[r2SCAN] indium zinc oxide (amorphous, 1 In per 1 Zn), Zn atom (bonded to 4 O; 2.69 Å from the defect) at an O vacancy (charge +2; the missing O was bonded to 3 In and 2 Zn; nearest metals In at 2.0 Å, In at 2.4 Å, Zn at 2.5 Å, Zn at 2.7 Å and In at 2.7 Å) (remark: such values missed their lab check; a learned potential made the glass): nuclear quadrupole coupling constant C_Q of ⁶⁷Zn = -18.6 MHz, EFG tensor asymmetry = 0.37
[ωB97M-V//r2SCAN+rVV10] MoO2Cl2 adsorbed on Si(100)-(2×1), with one OH and one H on each dimer, and every OH on the same side of the row, coverage 0.85 per nm², reacted: 1 of its O on 1 Si, its Mo on 1 Si, inserted into a surface bond, and in the surface 1 Si-Si bond opened (remark: not checked against measurements; other products may be lower): reactive chemisorption energy, gas-phase reference (negative = exothermic) = -1.52 eV
[RPBE//rev-vdW-DF2] RhI3 adsorbed on Si-terminated MnP-type RhSi(011) (axes b < a < c) (remark: the same calculation in rev-vdW-DF2 missed its lab check on binding energies): adsorption Gibbs free energy ΔG_ads(T, p) at T = 200 °C and p = 10 Pa, harmonic approximation = -2.03 eV, adsorption Gibbs free energy ΔG_ads(T, p) at T = 300 °C and p = 10 Pa, harmonic approximation = -1.74 eV, adsorption Gibbs free energy ΔG_ads(T, p) at T = 400 °C and p = 10 Pa, harmonic approximation = -1.46 eV
[rev-vdW-DF2] solid Zn(C8H14NO2)2 (C8H14NO2 has SMILES CCCN=C(C)C=C([O-])OC), molecular solid crystallizing in P1̄, primitive cell containing 2 formula units (remark: this method missed its lab check on differences between like compounds): zero-point contribution to ΔH_sub = -3.3 kJ mol⁻¹
[RPBE//rev-vdW-DF2] loss of one H atom from adsorbed CH₂CHOH to the Ni(111) surface, leaving CH₂COH* and H*: Ea from the adsorbed reactant = 0.60 eV, transition-state level on the energy profile, with the gas-phase reactant as zero = 0.51 eV
[r2SCAN+rVV10] SiMe3(OEt) adsorbed on amorphous SiO2 with 4.1 Si-CH3 per nm², molecular adsorbate, areal density 0.69 nm⁻² (remark: one small patch, and a learned potential made the glass): energy cost of deforming the surface to its adsorbed geometry = 0.10 eV, molecular deformation energy on adsorption = 0.04 eV, interaction energy between the deformed adsorbate and the deformed surface = -0.72 eV, nonlocal correlation contribution to the adsorption energy (dispersion) = -0.58 eV
[optB88-vdW//r2SCAN+rVV10] Co(0001) (clean surface), reaction MoCl5 → MoCl4* + Cl* at a full inhibitor layer of (dimethylamino)trimethylsilane (bound by SiMe3(NMe2) → SiC5H14N* + ½ H2; 2.0 per nm²), less one molecule per cell,, slab cell with a surface area of 1.47 nm² (remark: not checked against measurements): transition-state level, with the zero of energy at the separated reactants = -4.52 eV, surface reaction barrier starting from the adsorbed state = 0.15 eV, energy change of reaction from isolated reactants to adsorbed products = -4.51 eV
[BEEF-vdW on rescaled rev-vdW-DF2 geometries] W in place of one Si atom 0.6 Å below the Ni-terminated δ-Ni2Si(100) surface, axes b < a < c (remark: the same calculation in rev-vdW-DF2 missed its lab check on pure metals; the clean slab may be magnetic): W-for-Si substitution energy vs. solid tungsten and silicon = 2.66 eV
[r2SCAN+rVV10] slab model of the orthorhombic Pca21 ZrO₂ (111) surface (free-standing, 5 cation layers), polar axis c, with 1 × (O²⁻ added on the positive face and O²⁻ taken off on the negative face) per 46 Å² cell (remark: not checked against measurements): effective CN in cation plane 1, counted from the surface toward which the polarization points = 5.3, effective CN in cation plane 2, counted from the surface toward which the polarization points = 6.7, effective CN in cation plane 3, counted from the surface toward which the polarization points = 6.9, effective CN in cation plane 4, counted from the surface toward which the polarization points = 6.6, effective CN in cation plane 5, counted from the surface toward which the polarization points = 5.3
[HSE06] wurtzite AlN in P63mc, Ru on Al's site, net spin 1 μB at charge +2 and 0 μB at charge +1: offset ΔQ of the potential energy curve minima for charge states +2 and +1 = 0.94 amu^½ Å, ΔR_max between charge states +2 and +1 = 0.07 Å
[harmonic transition-state theory on RPBE//rev-vdW-DF2] dissociation of adsorbed Rh(C₂H₄) into adsorbed Rh and adsorbed C₂H₄ on the mixed Al/Rh-terminated RhAl(110) surface: 200 °C forward rate constant, log10(k/s⁻¹) = 3.2, 300 °C forward rate constant, log10(k/s⁻¹) = 4.8, 400 °C forward rate constant, log10(k/s⁻¹) = 5.8, log₁₀(k_−1/s⁻¹), reverse step, per site with θ = 1 for each reacting adsorbate, T = 300 °C = 8.6
[RPBE//r2SCAN+rVV10] InP(110) (clean surface), reaction As (adatom) + P (top layer) → As (top layer) + P (adatom) (incorporation of an adatom), lateral cell size 1.47 nm² (remark: not checked against measurements): incorporation energy (negative if favourable) = 0.00 eV
[r2SCAN] gallium arsenide (GaAs) in F4̄3m, ordered alloy with magnesium at a site fraction x = 1/8 on the gallium sublattice, neutral Ga₇MgAs₈ supercell, space group F4̄3m, (111)[112̄] shear, all other stress components relaxed: length of the most stretched Ga–As bond at 35% shear strain = 2.635 Å
[transition-state theory on optB88-vdW//r2SCAN+rVV10 (no better than guessing on published processes)] clean Mo(110) vs. amorphous SiO₂ with 4.1 OH/nm², initial uptake of tricarbonyl(cycloheptatriene)molybdenum after the inhibitor aniline (100 Pa; a full layer wherever it stays), at 10 Pa precursor (remark: r2SCAN+rVV10 missed its lab check on sticking probabilities; first steps on ideal surfaces, not a film's selectivity; one patch of a glass that a learned potential made; the limits are for a further step that takes 1 s or no time; the slab has a lower form; this approach missed its lab check on selectivity; uptake on Mo(110) is rough; uptake on SiO2 may be too low): lower bound on the orders of magnitude by which uptake is faster on Mo(110) than on SiO₂ at 150 °C = -22.9, lower bound on the orders of magnitude by which uptake is faster on Mo(110) than on SiO₂ at 250 °C = -17.3, lower bound on the orders of magnitude by which uptake is faster on Mo(110) than on SiO₂ at 350 °C = -15.4, upper limit of log10 of the uptake rate on Mo(110) over that on SiO₂ at 150 °C = -19.2, upper limit of log10 of the uptake rate on Mo(110) over that on SiO₂ at 250 °C = -13.7, upper limit of log10 of the uptake rate on Mo(110) over that on SiO₂ at 350 °C = -10.3
[r2SCAN+rVV10//rev-vdW-DF2] the reaction Ta((CH3)3CN)(N(CH3)2)3* + H* → Ta((CH3)3CN)(N(CH3)2)2* + HN(CH3)2* on Al-terminated Al3Ta(110) (remark: this method puts whole depositions too far uphill): energy change of the surface reaction, each species adsorbed on its own = -0.68 eV
[LAK + Boltzmann transport with a constant relaxation time] NiSb2 in Pnnm, r2SCAN structure, axes c < a < b (remark: the same calculation in r2SCAN missed its lab check on Hall coefficients for a constant mean free path; the mean Hall coefficient's sign depends on the scattering that is assumed): ordinary low-field Hall coefficient RH for B ∥ a at 295 K (negative for electrons) = 2.23 ×10⁻¹⁰ m³/C, low-field ordinary Hall constant at 295 K for a field applied along the b direction (positive if hole-like) = 3.10 ×10⁻¹⁰ m³/C, weak-field ordinary Hall constant at 295 K for a c-axis field (positive if hole-like) = -0.263 ×10⁻¹⁰ m³/C, ordinary ⟨RH⟩ (295 K, B → 0, orientation average) = 1.69 ×10⁻¹⁰ m³/C